Simulation summary

Crystal; Case; Functional; Remark; Result
thermal atomic layer deposition of molybdenum on Mo(111) from alternating pulses of MoO₂(acac)2 and CH₃OH; doses: 10 Pa for 2 s then 100 Pa for 10 s, with 5 s purges, acac: acetylacetonate; a mean-field microkinetic model on RPBE//rev-vdW-DF2 (worse than guessing on published processes); "this model missed its lab check; the precursor already loosens a ligand as it lands; the model has no sink for the precursor's carbon, so any that stays limits growth; no growth of Mo, with solid Mo2C favoured; that may be false, as this functional puts deposition too far uphill"; "net Mo GPC at 300 °C 0.015 atoms/nm²; net Mo GPC at 400 °C 0.00 atoms/nm²"
Mo₅Si₃-on-Mo₅Si₃(110) thermal ALD (Si-terminated starting surface, MoBr₄ pulse then SiH₃N(CH₃)₂ pulse); doses: 10 Pa for 2 s then 100 Pa for 10 s, with 5 s purges; a mean-field microkinetic model on r2SCAN+rVV10//rev-vdW-DF2 (worse than guessing on published processes); "this model missed its lab check; growth from the precursor alone may be false; some by-products' volatility is assumed; no growth of Mo5Si3; that may be false, as this functional puts deposition too far uphill"; "net Mo GPC at 300 °C 0.00 atoms/nm²; net Si GPC at 300 °C 0.00 atoms/nm²"